{"formula": "initially bare monoclinic HfO2(-111), then modified (O replaced by 2 F: 5.3 per nm²)", "case": "recoil ejection of HfF from the surface, kick along the outward normal to the group HfF as a whole, which has 3 Hf-O and 4 Hf-F bonds to the surface and whose Hf lies 1.86 Å below the highest atom, 1.31 nm² cell at 0 K, one trajectory after a recoil of 20.54 eV", "xc": "r2SCAN molecular dynamics", "remark": "may be off, as the trajectory didn't conserve energy well", "local moment μ(HfF) (within atomic spheres, t = 13.13 fs) [μ_B]": 0.00, "local moment μ(HfF) (within atomic spheres, t = 23.66 fs) [μ_B]": 0.00, "local moment μ(HfF) (within atomic spheres, t = 37.04 fs) [μ_B]": 0.00, "local moment μ(HfF) (within atomic spheres, t = 51.36 fs) [μ_B]": 0.00, "local moment μ(HfF) (within atomic spheres, t = 68.49 fs) [μ_B]": 0.00, "local moment μ(HfF) (within atomic spheres, t = 88.5 fs) [μ_B]": 0.00}